1. lime (CaO): r2SCAN meta-GGA energy of the next band above the CBM at the same k-point, relative to the CBM 4.64 eV, minimum VB1–VB2 splitting over states near the VBM 0.00 eV, minimum eigenvalue of the hole effective-mass tensor 1.41 m₀, hole effective mass in the heaviest direction 1.41 m₀, depth of the highest opposite-spin valence state below the valence band maximum 0.00 eV, splitting between the top two valence bands at the VBM 0.00 eV
2. CuMgBeAlS4 (space group #7): r2SCAN meta-GGA energy of the next band above the CBM at the same k-point, relative to the CBM 0.50 eV, minimum VB1–VB2 splitting over states near the VBM 0.00 eV, minimum eigenvalue of the hole effective-mass tensor 2.32 m₀, hole effective mass in the heaviest direction 5.84 m₀, depth of the highest opposite-spin valence state below the valence band maximum 0.00 eV, splitting between the top two valence bands at the VBM 0.03 eV